## Mo2S3Se, sheet
PBE results
calculated direct band gap: 1.601 eV